First-principles data

Within r2SCAN+rVV10, a surface Si atom (bonded to H, 4 Ni and Si; 0.1 Å below the adsorbate-free surface's top heavy atom) beside intact adsorbed SiH3Cl on bare Pnma-NiSi(010) (shortest cell edge along b) (coverage 0.89 × 10¹⁴ cm⁻²) (remark: the thin slab distorts; the surface is metastable, as it has a lower form; partly dissociated, with a bond stretched by over 18%; at best metastable, as a reacted form is lower) is found to have a d(Si–H) of 1.68 Å, a shortest Si–Ni bond of 2.26 Å, a longest Si-Ni bond distance of 2.37 Å and a Si–Si bond length of 2.45 Å.
Within r2SCAN+rVV10, a surface Si atom (bonded to H and 2 Si, and to C of the adsorbate; 0.1 Å above the adsorbate-free surface's top heavy atom) beside reacted COS (inserted into a surface Si-Si bond) on (2×1)-reconstructed Si(100) surface with each dimer atom capped by one H (coverage 0.85 × 10¹⁴ cm⁻²) (remark: other products may be lower) is found to have a d(Si–H) of 1.49 Å, a Si–Si bond length of 2.35 Å and a surface–adsorbate Si–C bond length of 1.94 Å.
A Si atom (bonded to 2 H, and to 2 Ni of the surface) of intact adsorbed SiH4 on bare (110) face of NiAl (coverage 1.08 × 10¹⁴ cm⁻²) was studied in r2SCAN+rVV10 (remark: partly dissociated, with a bond stretched by over 18%), where its d(Si–H) equals 1.49 Å, its Si(adsorbate)-Ni(surface) bond distance equals 2.30 Å and its vertical offset Δz from the highest non-H atom of the pre-adsorption surface equals 1.9 Å.
A Si atom (in SiH; bonded to H, and to 3 Ru of the surface) of the adsorbed product of the step SiH3(NiPr2) → SiH3* + NiPr2* on bare Ru(0001) slab (coverage 0.99 × 10¹⁴ cm⁻²) was studied in r2SCAN+rVV10 (remark: the product may have lower forms), where its d(Si–H) equals 1.49 Å, its min. Si-Ru bond length (to surface) equals 2.31 Å, its max. Si-Ru bond length (adsorbate-substrate) equals 2.40 Å and its vertical offset Δz from the highest non-H atom of the pre-adsorption surface equals 1.8 Å.
A Si atom (bonded to H and 3 C) of intact adsorbed SiHMe3 on Ir(111), with a quarter layer of O in fcc hollows (2×2) (coverage 0.98 per nm²) was studied in r2SCAN+rVV10 (remark: at best metastable, as a reacted form is lower), where its d(Si–H) equals 1.60 Å, its shortest Si–C bond equals 1.85 Å, its longest Si-C bond distance equals 1.86 Å and its vertical offset Δz from the highest non-H atom of the pre-adsorption surface equals 1.9 Å.
A Si atom (in H8NSi3; bonded to 2 H and N, and to O of the surface) of the adsorbed product of the step O-H* + SiH3(NSi2H6) → O-SiH2(NSi2H6)* + H2 on a-SiO2 functionalized with OH at 4.1 groups/nm² (coverage 0.69 × 10¹⁴ cm⁻²) was studied in r2SCAN+rVV10 (remark: one small patch, and a learned potential made the glass; the surface is metastable, as it has a lower form; the product may have lower forms), where its d(Si–H) equals 1.48 Å, its d(Si–N) equals 1.72 Å, its Si(adsorbate)-O(surface) bond distance equals 1.64 Å and its vertical offset Δz from the highest non-H atom of the pre-adsorption surface equals 0.6 Å.
A Si atom (in C4H12NSi; bonded to 2 H and N, and to O of the surface) of reacted SiH2(NHtBu)2 (split into C4H12NSi (on Hf and O) and C4H10N (on Hf)) on pristine monoclinic HfO2(-111) (coverage 0.76 × 10¹⁴ cm⁻²) was studied in r2SCAN+rVV10 (remark: other products may be lower), where its d(Si–H) equals 1.48 Å, its d(Si–N) equals 1.77 Å, its Si(adsorbate)-O(surface) bond distance equals 1.61 Å and its vertical offset Δz from the highest non-H atom of the pre-adsorption surface equals 1.6 Å.
A Si atom (bonded to 2 H and 2 Cl, and to O of the surface) of intact adsorbed SiH2Cl2 on a-Al2O3 functionalized with OH at 7.2 groups/nm² (coverage 0.90 × 10¹⁴ cm⁻²) was studied in r2SCAN+rVV10 (remark: one small patch, and a learned potential made the glass; the surface is metastable, as it has a lower form; a bond of the surface opens), where its d(Si–H) equals 1.47 Å, its shortest Si–Cl bond equals 2.07 Å, its longest Si-Cl bond distance equals 2.31 Å, its Si(adsorbate)-O(surface) bond distance equals 1.87 Å and its vertical offset Δz from the highest non-H atom of the pre-adsorption surface equals 0.2 Å.